W (space group Im-3m), Pd on W's site at the coherent twin boundary on (112)
functional: r²SCAN
remark: not checked against measurements
ΔE_seg (site adjacent to the fault plane, nearest position, negative = segregation favored): -0.481 eV
segregation energy at the lowest-energy site near the fault (negative = bound): -0.755 eV

clean α-Al2O3(0001), N atom (in C6H18N3Zr; bonded to 2 C and Zr, and to Al of the surface; one of 2 alike) of reacted ZrCp(NMe2)3 (split into C6H18N3Zr (on Al and O) and C5H5 (on Al)), coverage 0.73 per nm²
functional: PBEsol ΔSCF on r2SCAN+rVV10 geometries
remark: its lab check passed, but had no case like this; other products may be lower
N 1s core ionization energy (relative to the vacuum level of the surface with no adsorbate, calibrated using one experimental peak): 403.90 eV

H interstitial in an amorphous In-Ga mixed oxide (In:Ga = 1:1 by moles of metal)
functional: r²SCAN
remark: a learned potential made the glass; not checked against measurements; leaves out levels buried in the valence band; some of its traps are shallow in r2SCAN, and may ionise in a larger cell
standard deviation over sites of the filled Kohn-Sham defect level (charge -1, as a hydroxyl beside two trapped electrons): 0.33 eV

gas-phase reaction InBr3(AsH3) → InBr3 + AsH3
functional: a collision-limit estimate on ωB97M-V//PBE0-D3(BJ)
remark: not checked against measurements; at the collision or kT/h limit
common logarithm of an upper bound on the high-pressure-limit rate constant in s⁻¹ at 400 °C: 13.1

a Ga dangling bond (backed by three N) near the interface of Si3N4 on the polar faces of Al0.25Ga0.75N, 0.6 Å into the Al0.25Ga0.75N from interface 1, the metal face, (0001), of Al0.25Ga0.75N against Si3N4, total charge 0, reaction: among the atoms of Ga• + HF, a step that breaks Al-H and N-H and forms H-H
functional: LC-ωPBE
remark: one path at one site in one model; a more direct path may be much lower; a carrier stays in the bands, so the reacting atoms have another charge; not checked against measurements
Ea,fwd: 1.04 eV
energy of the transition state relative to the final state: 0.13 eV

Ru(0001) with one fcc-bound H atom per top-layer Ru atom, N atom (in C10H31N5Ta, which has no bond to the surface; bonded to 2 C and Ta; N-C 1.44 to 1.45 Å, N-Ta 2.02 Å) of reacted Ta(NMe2)5 (turned into C10H31N5Ta (with H from the slab, with no bond to the surface)), coverage 0.99 per nm²
functional: r2SCAN on r2SCAN+rVV10 geometries
remark: other products may be lower; the hole is probably overscreened in this small cell; a charge-transfer final state, so the main line may lie higher
N Bader charge (core-hole state, incl. hole charge): -1.18 e
adsorbate's uptake of Bader electrons in response to core ionisation (overstates the charge transfer): 0.82

HfO2, polar orthorhombic Pca21 structure, O sublattice 3.12% vacant with no charge compensation, stress-free, Hf32O62 cell, uniform polarization reversal with oxygen crossing the cation planes, through Pbcm
functional: r²SCAN
remark: not checked against measurements
barrier height for polarization switching: 163.2 meV per formula unit
total energy change on polarization reversal with the dopant configuration frozen: 0.0 meV per formula unit
spontaneous polarisation along c, taken as half the switched charge: 68.3 μC/cm²

gas-phase reaction GeMe3F → GeMe2F + Me
functional: a collision-limit estimate on ωB97M(2)//PBE0-D3(BJ)
remark: not checked against measurements
common logarithm of an upper bound on the high-pressure-limit rate constant in s⁻¹ at 200 °C: -19.5
common logarithm of an upper bound on the high-pressure-limit rate constant in s⁻¹ at 300 °C: -12.8
common logarithm of an upper bound on the high-pressure-limit rate constant in s⁻¹ at 400 °C: -8.1

gaseous SnH3(NH2)⁻, doublet, anion of: amidotrihydridotin
functional: ωB97X-D3(BJ)
remark: the ion is at best metastable
center-to-ligand d_min(Sn–H): 1.751 Å
longest Sn–H distance from the central atom to a ligand: 1.853 Å
R_Sn–N: 2.232 Å
minimum H-Sn-H angle: 96 °
max. bond angle H-Sn-H: 103 °
smallest ∠(H–Sn–N): 95 °

(Ca, Ti)-codoped w-AlN with Ca on 8.33% and Ti on 8.33% of cation sites, stress-free, one quasi-random Al40Ca4Ti4N48 cell, lowest unconstrained path found for polarization reversal in 48 formula units
functional: LDA
remark: not checked against measurements
barrier height for polarization switching: 82.9 meV per formula unit

Ni at the Cu(111)/Ru(0001) coincidence interface, one solute atom per 0.72 nm², matched at 13:12 surface cells, rotated by 16.1°, Ru strained by -2.7% and -2.7%
functional: r²SCAN
remark: this method missed its lab check; an idealized interface, with no sites tried inside the Ru; the conductor would break within itself first
Rice-Wang embrittlement energy per solute atom, signed negative for embrittlers and positive for cohesion enhancers, solute ending up on the Ru fracture surface: 0.86 eV
work of separation with solute minus that without, per area (solute on the Ru side of the fracture): 0.19 J/m²

Al2O3 on Ge(001), Al atom (bonded to 5 O at 1.80 to 1.90 Å; 3.2 Å into the amorphous Al2O3 from the interface) in a stack
functional: r2SCAN ΔSCF on HSE06 geometries
remark: atoms' shifts narrowly missed their lab check; one small model of the interface; the frozen core made Al's shifts 12% off in test molecules
Al 2p CLS vs. mean BE inside a-Al2O3: -0.18 eV

a-InGaZnO (In:Ga:Zn = 3:1:2), O atom (bonded to 1 In, 1 Ga and 2 Zn; 3.19 Å from the defect) at an O vacancy holding one H (charge +1; as H on metal; the missing O was bonded to 1 In, 1 Ga and 2 Zn; nearest metals Zn at 2.0 Å, Zn at 2.0 Å, In at 2.5 Å, Ga at 2.9 Å and Ga at 3.2 Å)
functional: LAK on r2SCAN geometries
remark: such values missed their lab check; a learned potential made the glass
¹⁷O C_Q: -2.71 MHz

O vacancy near the SiO2/Si0.5Ge0.5(001) interface, with Si0.5Ge0.5 strained to Si, 4.5 Å into the amorphous SiO2 from interface 2, at a site bonded to 2 Si, Fermi level at the VBM of Si0.5Ge0.5, against O2 molecules
functional: HISS
remark: one site in one model; not converged with the cell's size; not checked against measurements
formation energy, charge state +2: 8.77 eV

the reaction SiN(CH3)2* + H* → HN(CH3)2* + Si* on Si-terminated C54-TiSi2(111)
functional: RPBE//rev-vdW-DF2
remark: the saddle is only one stage's, and another may be higher; DFT didn't follow the whole path
barrier height from the separately adsorbed reactants: 1.08 eV

(Mg, Ti)-codoped w-AlN with Mg on 8.33% and Ti on 8.33% of cation sites, (0001) film at -3% biaxial strain, one quasi-random Al40Mg4Ti4N48 cell, lowest unconstrained path found for polarization reversal in 48 formula units
functional: HSE06 on r2SCAN+rVV10 geometries
remark: not checked against measurements
barrier height for polarization switching: 86.4 meV per formula unit